Computed values

Crystal; Space group; System; Method; Electron band mass [m0]
Ga6AlSb7; Imm2, No. 44; at 3 GPa; LAK; 0.04